## amorphous InGaO_x (In/Ga = 1/2), O atom (bonded to 3 Ga; to 1 In and 3 Ga without the defect; 2.49 Å from the defect) at an O vacancy (charge +2; the missing O was bonded to 3 Ga; nearest metals Ga at 2.2 Å, Ga at 2.6 Å, Ga at 2.6 Å, Ga at 3.1 Å and Ga at 3.2 Å)
DFT-r2SCAN results
remark: not checked against measurements; a learned potential made the glass; includes a lasting rearrangement of the glass; without the cell's charged background, about 0.2 eV higher per unit of positive charge; with the core hole its sign may differ
initial-state O 1s core-level binding energy shift relative to the O average in the defect-free film: 0.22 eV
O 1s BE shift (initial state only, same atom, defective minus pristine): 0.56 eV

## amorphous In-Ga-Zn oxide (In:Ga:Zn = 2:3:1), O atom (bonded to 2 In and 1 Zn; 3.01 Å from the defect) at an O vacancy holding one H (charge +1; as H on metal; the missing O was bonded to 1 In, 2 Ga and 1 Zn; nearest metals Ga at 1.8 Å, Zn at 2.2 Å, In at 2.4 Å, Ga at 3.1 Å and Zn at 3.5 Å)
DFT-r2SCAN results
remark: not checked against measurements; a learned potential made the glass; includes a lasting rearrangement of the glass; without the cell's charged background, about 0.2 eV higher per unit of positive charge; with the core hole its sign may differ
initial-state O 1s core-level binding energy shift relative to the O average in the defect-free film: -0.45 eV
O 1s BE shift (initial state only, same atom, defective minus pristine): -0.32 eV

## amorphous Ga2O3, O atom (bonded to 3 Ga; 3.49 Å from the defect) at interstitial H (charge -1; as a hydroxyl; nearest metals Ga at 2.4 Å, Ga at 2.5 Å, Ga at 2.7 Å, Ga at 2.7 Å and Ga at 2.8 Å)
DFT-r2SCAN results
remark: not checked against measurements; a learned potential made the glass; metals trap two of the electrons; without the cell's charged background, about 0.2 eV higher per unit of positive charge; with the core hole its sign may differ
initial-state O 1s core-level binding energy shift relative to the O average in the defect-free film: -0.50 eV
O 1s BE shift (initial state only, same atom, defective minus pristine): -0.08 eV

## amorphous Ga-Zn oxide (Ga:Zn = 5:1), O atom (bonded to 2 Ga and 2 Zn; 2.87 Å from the defect) at interstitial H (charge +1; as a hydroxyl; nearest metals Ga at 2.4 Å, Ga at 2.5 Å, Ga at 2.9 Å, Ga at 3.0 Å and Ga at 3.0 Å)
DFT-r2SCAN results
remark: not checked against measurements; a learned potential made the glass; without the cell's charged background, about 0.2 eV higher per unit of positive charge; with the core hole its sign may differ
initial-state O 1s core-level binding energy shift relative to the O average in the defect-free film: 0.47 eV
O 1s BE shift (initial state only, same atom, defective minus pristine): 0.11 eV

## amorphous In-Zn oxide (In:Zn = 1:2), O atom (bonded to 4 Zn; to 5 Zn without the defect; 2.51 Å from the defect) at an O vacancy with one H 2.9 Å away (charge -1; as H on metal; the missing O was bonded to 4 Zn; the metals nearest to the vacant site are Zn at 1.5 Å, Zn at 1.6 Å, Zn at 1.8 Å, Zn at 2.3 Å and Zn at 3.2 Å)
DFT-r2SCAN results
remark: not checked against measurements; a learned potential made the glass; it may ionize in a larger cell; metals trap two of the electrons, and in HSE06 such forms are almost never as stable as charge +1; without the cell's charged background, about 0.2 eV higher per unit of positive charge; with the core hole its sign may differ
initial-state O 1s core-level binding energy shift relative to the O average in the defect-free film: -0.07 eV
O 1s BE shift (initial state only, same atom, defective minus pristine): -0.06 eV

## amorphous GaZnO_x (Ga/Zn = 1/5), O atom (bonded to 1 Ga and 3 Zn; 2.83 Å from the defect) at an O vacancy holding one H (charge +1; as H on metal; the missing O was bonded to 1 Ga and 2 Zn; nearest metals Ga at 1.8 Å, Zn at 1.9 Å, Zn at 2.4 Å, Zn at 3.3 Å and Zn at 3.6 Å)
DFT-r2SCAN results
remark: not checked against measurements; a learned potential made the glass; without the cell's charged background, about 0.2 eV higher per unit of positive charge; with the core hole its sign may differ
initial-state O 1s core-level binding energy shift relative to the O average in the defect-free film: 0.39 eV
O 1s BE shift (initial state only, same atom, defective minus pristine): 0.13 eV

## a-InGaZnO (In:Ga:Zn = 4:1:1), O atom (bonded to 4 In; 3.19 Å from the defect) at interstitial H (charge -1; as H on metal; nearest metals In at 1.8 Å, In at 3.1 Å, In at 3.4 Å, In at 3.5 Å and In at 3.5 Å)
DFT-r2SCAN results
remark: not checked against measurements; a learned potential made the glass; usually not the lowest form at this charge; without the cell's charged background, about 0.2 eV higher per unit of positive charge; with the core hole its sign may differ
initial-state O 1s core-level binding energy shift relative to the O average in the defect-free film: 0.21 eV
O 1s BE shift (initial state only, same atom, defective minus pristine): -0.01 eV

## a-InGaZnO (In:Ga:Zn = 1:4:1), O atom (bonded to 3 Ga; 2.86 Å from the defect) at an O vacancy holding one H (charge +1; as H on metal; the missing O was bonded to 2 Ga and 1 Zn; nearest metals Zn at 1.6 Å, Ga at 1.7 Å, Ga at 3.1 Å, Ga at 3.1 Å and Ga at 3.3 Å)
DFT-r2SCAN results
remark: not checked against measurements; a learned potential made the glass; without the cell's charged background, about 0.2 eV higher per unit of positive charge; with the core hole its sign may differ
initial-state O 1s core-level binding energy shift relative to the O average in the defect-free film: 0.59 eV
O 1s BE shift (initial state only, same atom, defective minus pristine): -0.08 eV

## low-density non-crystalline InGaZnO4 (mass density 4.75 g/cm³), O atom (bonded to 2 In and 1 Zn; to 2 In and 2 Zn without the defect; 2.72 Å from the defect) at an O vacancy holding one H (charge -1; as H on metal; the missing O was bonded to 3 In; nearest metals In at 1.7 Å, In at 1.7 Å, In at 2.2 Å, Zn at 3.1 Å and Zn at 3.3 Å)
DFT-r2SCAN results
remark: not checked against measurements; a learned potential made the glass; it may ionize in a larger cell; metals trap two of the electrons, and in HSE06 such forms are almost never as stable as charge +1; without the cell's charged background, about 0.2 eV higher per unit of positive charge; with the core hole its sign may differ
initial-state O 1s core-level binding energy shift relative to the O average in the defect-free film: -0.79 eV
O 1s BE shift (initial state only, same atom, defective minus pristine): -0.48 eV

## a-InGaZnO (In:Ga:Zn = 3:1:1), O atom (bonded to 2 In and 1 Ga; 2.90 Å from the defect) at an O vacancy holding two H (charge +2; as one H on metal and a hydroxyl; the missing O was bonded to 2 In and 1 Ga; nearest metals Ga at 1.7 Å, In at 2.3 Å, In at 2.9 Å, In at 3.3 Å and Zn at 3.4 Å)
DFT-r2SCAN results
remark: not checked against measurements; a learned potential made the glass; includes a lasting rearrangement of the glass; without the cell's charged background, about 0.2 eV higher per unit of positive charge; with the core hole its sign may differ
initial-state O 1s core-level binding energy shift relative to the O average in the defect-free film: 0.32 eV
O 1s BE shift (initial state only, same atom, defective minus pristine): 0.24 eV

## amorphous InGaO_x (In/Ga = 2/1), O atom (bonded to 3 In and 1 Ga; 3.62 Å from the defect) at interstitial H (charge +1; as a hydroxyl; nearest metals In at 2.4 Å, In at 2.4 Å, In at 2.7 Å, Ga at 2.7 Å and Ga at 2.9 Å)
DFT-r2SCAN results
remark: not checked against measurements; a learned potential made the glass; without the cell's charged background, about 0.2 eV higher per unit of positive charge; with the core hole its sign may differ
initial-state O 1s core-level binding energy shift relative to the O average in the defect-free film: -0.02 eV
O 1s BE shift (initial state only, same atom, defective minus pristine): 0.07 eV

## amorphous In-Zn oxide (In:Zn = 1:1), O atom (bonded to 3 In and 1 Zn; 2.93 Å from the defect) at an O vacancy with one H 2.3 Å away (charge -1; as H on metal; the missing O was bonded to 1 In and 3 Zn; the metals nearest to the vacant site are In at 1.5 Å, Zn at 1.7 Å, Zn at 1.9 Å, Zn at 2.4 Å and Zn at 3.4 Å)
DFT-r2SCAN results
remark: not checked against measurements; a learned potential made the glass; it may ionize in a larger cell; metals trap two of the electrons, and in HSE06 such forms are almost never as stable as charge +1; without the cell's charged background, about 0.2 eV higher per unit of positive charge; with the core hole its sign may differ
initial-state O 1s core-level binding energy shift relative to the O average in the defect-free film: 0.13 eV
O 1s BE shift (initial state only, same atom, defective minus pristine): -0.17 eV

## amorphous In-Ga-Zn oxide (In:Ga:Zn = 1:1:2), O atom (bonded to 1 Ga and 2 Zn; 3.82 Å from the defect) at an O vacancy (charge +2; the missing O was bonded to 4 Zn; nearest metals Zn at 2.2 Å, Zn at 2.5 Å, Zn at 2.6 Å, Ga at 3.3 Å and Ga at 3.6 Å)
DFT-r2SCAN results
remark: not checked against measurements; a learned potential made the glass; without the cell's charged background, about 0.2 eV higher per unit of positive charge; with the core hole its sign may differ
initial-state O 1s core-level binding energy shift relative to the O average in the defect-free film: -0.68 eV
O 1s BE shift (initial state only, same atom, defective minus pristine): 0.04 eV

## a-InGaZnO (In:Ga:Zn = 10:1:1), O atom (bonded to 2 In and 2 Zn; 3.00 Å from the defect) at interstitial H (charge -1; as a hydroxyl; nearest metals In at 2.7 Å, In at 2.8 Å, Zn at 2.9 Å, In at 3.2 Å and In at 3.3 Å)
DFT-r2SCAN results
remark: not checked against measurements; a learned potential made the glass; it may ionize in a larger cell; metals trap two of the electrons, and in HSE06 such forms are almost never as stable as charge +1; without the cell's charged background, about 0.2 eV higher per unit of positive charge; with the core hole its sign may differ
initial-state O 1s core-level binding energy shift relative to the O average in the defect-free film: -0.16 eV
O 1s BE shift (initial state only, same atom, defective minus pristine): -0.13 eV

## amorphous GaZnO_x (Ga/Zn = 2/1), O atom (bonded to 2 Ga and 1 Zn; 2.18 Å from the defect) at interstitial H (charge -1; as a hydroxyl; nearest metals Ga at 2.4 Å, Zn at 2.5 Å, Zn at 2.7 Å, Ga at 3.2 Å and Ga at 3.2 Å)
DFT-r2SCAN results
remark: not checked against measurements; a learned potential made the glass; metals trap two of the electrons; without the cell's charged background, about 0.2 eV higher per unit of positive charge; with the core hole its sign may differ
initial-state O 1s core-level binding energy shift relative to the O average in the defect-free film: 0.02 eV
O 1s BE shift (initial state only, same atom, defective minus pristine): -0.86 eV

## amorphous GaZnO_x (Ga/Zn = 1/2), O atom (bonded to 2 Ga and 2 Zn; 3.26 Å from the defect) at interstitial H (charge -1; as a hydroxyl; nearest metals Ga at 2.4 Å, Ga at 2.6 Å, Zn at 2.6 Å, Zn at 2.8 Å and Zn at 3.0 Å)
DFT-r2SCAN results
remark: not checked against measurements; a learned potential made the glass; metals trap two of the electrons, and in HSE06 such forms are almost never as stable as charge +1; without the cell's charged background, about 0.2 eV higher per unit of positive charge; with the core hole its sign may differ
initial-state O 1s core-level binding energy shift relative to the O average in the defect-free film: 0.12 eV
O 1s BE shift (initial state only, same atom, defective minus pristine): 0.05 eV

## a-InGaZnO (In:Ga:Zn = 5:1:3), O atom (bonded to 2 In and 1 Zn; 3.89 Å from the defect) at an O vacancy (charge +2; the missing O was bonded to 1 In, 1 Ga and 1 Zn; nearest metals Ga at 1.8 Å, Zn at 2.1 Å, In at 2.4 Å, Zn at 3.3 Å and In at 3.4 Å)
DFT-r2SCAN results
remark: not checked against measurements; a learned potential made the glass; without the cell's charged background, about 0.2 eV higher per unit of positive charge; with the core hole its sign may differ
initial-state O 1s core-level binding energy shift relative to the O average in the defect-free film: -0.27 eV
O 1s BE shift (initial state only, same atom, defective minus pristine): -0.19 eV

## amorphous InGaO_x (In/Ga = 1/5), O atom (bonded to 3 Ga; 2.62 Å from the defect) at an O vacancy holding one H (charge -1; as H on metal; the missing O was bonded to 3 Ga; nearest metals Ga at 2.0 Å, Ga at 2.2 Å, Ga at 2.2 Å, Ga at 3.4 Å and In at 3.5 Å)
DFT-r2SCAN results
remark: not checked against measurements; a learned potential made the glass; it may ionize in a larger cell; metals trap two of the electrons, and in HSE06 such forms are almost never as stable as charge +1; without the cell's charged background, about 0.2 eV higher per unit of positive charge; with the core hole its sign may differ
initial-state O 1s core-level binding energy shift relative to the O average in the defect-free film: 0.30 eV
O 1s BE shift (initial state only, same atom, defective minus pristine): 0.22 eV

## In2O3 in the amorphous state, O atom (bonded to 4 In; 3.87 Å from the defect) at interstitial H (charge -1; as a hydroxyl; nearest metals In at 2.6 Å, In at 2.7 Å, In at 2.8 Å, In at 3.5 Å and In at 3.6 Å)
DFT-r2SCAN results
remark: not checked against measurements; a learned potential made the glass; the structure isn't a minimum in HSE06; it may ionize in a larger cell; metals trap two of the electrons, and in HSE06 such forms are almost never as stable as charge +1; includes a lasting rearrangement of the glass; without the cell's charged background, about 0.2 eV higher per unit of positive charge; with the core hole its sign may differ
initial-state O 1s core-level binding energy shift relative to the O average in the defect-free film: -0.04 eV
O 1s BE shift (initial state only, same atom, defective minus pristine): 0.20 eV

## amorphous In-Ga oxide (In:Ga = 3:1), O atom (bonded to 2 In and 1 Ga; to 3 In and 1 Ga without the defect; 2.52 Å from the defect) at an O vacancy with one H 3.7 Å away (charge -1; as H on metal; the missing O was bonded to 2 In and 1 Ga; the metals nearest to the vacant site are In at 2.0 Å, In at 2.0 Å, In at 3.4 Å, In at 3.4 Å and In at 3.5 Å)
DFT-r2SCAN results
remark: not checked against measurements; a learned potential made the glass; metals trap two of the electrons, and in HSE06 such forms are almost never as stable as charge +1; without the cell's charged background, about 0.2 eV higher per unit of positive charge; with the core hole its sign may differ
initial-state O 1s core-level binding energy shift relative to the O average in the defect-free film: -0.24 eV
O 1s BE shift (initial state only, same atom, defective minus pristine): -0.36 eV

## amorphous In-Ga-Zn oxide (In:Ga:Zn = 2:1:1), O atom (bonded to 3 In and 1 Zn; 2.39 Å from the defect) at an O vacancy (charge 0; the missing O was bonded to 3 In and 1 Zn; nearest metals Zn at 1.5 Å, In at 2.1 Å, In at 2.1 Å, In at 2.6 Å and In at 3.5 Å)
DFT-r2SCAN results
remark: not checked against measurements; a learned potential made the glass; it may ionize in a larger cell; with the core hole its sign may differ
initial-state O 1s core-level binding energy shift relative to the O average in the defect-free film: 0.48 eV
O 1s BE shift (initial state only, same atom, defective minus pristine): 0.21 eV

## amorphous In-Ga-Zn oxide (In:Ga:Zn = 1:3:6), O atom (bonded to 4 Zn; 3.64 Å from the defect) at an O vacancy holding one H (charge +1; as H on metal; the missing O was bonded to 1 Ga and 3 Zn; nearest metals Zn at 1.6 Å, Ga at 2.3 Å, Zn at 2.5 Å, Ga at 3.0 Å and Zn at 3.2 Å)
DFT-r2SCAN results
remark: not checked against measurements; a learned potential made the glass; without the cell's charged background, about 0.2 eV higher per unit of positive charge; with the core hole its sign may differ
initial-state O 1s core-level binding energy shift relative to the O average in the defect-free film: 0.22 eV
O 1s BE shift (initial state only, same atom, defective minus pristine): -0.05 eV

## amorphous In-Zn oxide (In:Zn = 5:1), O atom (bonded to 4 In; 2.58 Å from the defect) at an O vacancy holding one H (charge +1; as H on metal; the missing O was bonded to 4 In; nearest metals In at 2.0 Å, In at 2.4 Å, In at 2.4 Å, In at 2.9 Å and In at 3.4 Å)
DFT-r2SCAN results
remark: not checked against measurements; a learned potential made the glass; without the cell's charged background, about 0.2 eV higher per unit of positive charge; with the core hole its sign may differ
initial-state O 1s core-level binding energy shift relative to the O average in the defect-free film: 0.31 eV
O 1s BE shift (initial state only, same atom, defective minus pristine): 0.37 eV

## amorphous In-Zn oxide (In:Zn = 1:5), O atom (bonded to 4 Zn; 2.84 Å from the defect) at an O vacancy (charge +2; the missing O was bonded to 1 In and 3 Zn; nearest metals Zn at 2.4 Å, Zn at 2.5 Å, Zn at 2.7 Å, Zn at 3.1 Å and In at 3.1 Å)
DFT-r2SCAN results
remark: not checked against measurements; a learned potential made the glass; includes a lasting rearrangement of the glass; without the cell's charged background, about 0.2 eV higher per unit of positive charge; with the core hole its sign may differ
initial-state O 1s core-level binding energy shift relative to the O average in the defect-free film: 0.32 eV
O 1s BE shift (initial state only, same atom, defective minus pristine): -0.04 eV